First-principles data

WC gives Rh4NiCu [P3m1] a theoretical band gap of 0.00 eV.
BEEF-vdW predicts that W3BC3 [Imm2] (on the lattice of V3BC3) has a DOS within ~0.2 eV of E_F of 0.436 states/eV per atom.
v2-sregTM gives Ru6In5Sn [Cmmm] (ε_biax = +2% in the (001) plane) a DOS within ~0.4 eV of E_F of 0.977 states/eV per atom.
r²SCAN predicts that VFeCoNi [Pmmm] (remark: doubtful) has a ΔH_f of -0.14 eV per atom.
r²SCAN gives NiGaSe2 [Amm2] a DOS within ~0.4 eV of E_F of 0.552 states/eV per atom and an energy relative to the I-42d ordering of 13.84 meV per atom.
r²SCAN gives Pt4Cu3Al [I4/mmm] (ε_biax = +2% in the (001) plane) (remark: doubtful) a direction-averaged in-plane stress σ_ip (positive for tension) of 1.997 GPa.
r²SCAN predicts that Ta2TiSi2C5 [P3m1] (at 20 GPa) has a ΔV/V_0 of -8.086 %.
r²SCAN predicts that MnS6F2 [C2/m] (no spin) (remark: doubtful: it includes the strain energy of another functional's geometry) has a total energy relative to the ferromagnetically initialized calculation of 2967 meV per Mn atom.